A C atom (in C2H5; bonded to 2 H and C, and to 2 Cu of the surface) of the adsorbed product of the step ZnEt2 → ZnEt* + Et* on bare (100)-oriented copper surface (coverage 0.99 per nm²) was studied in r2SCAN+rVV10 (remark: the product may have lower forms), where its shortest bond length C-H equals 1.10 Å, its longest bond length C-H equals 1.11 Å, its bond length C-C equals 1.52 Å, its shortest bond length C-Cu (to the surface) equals 2.11 Å, its longest bond length C-Cu (to the surface) equals 2.14 Å and its height above the adsorbate-free surface's top heavy atom equals 1.8 Å.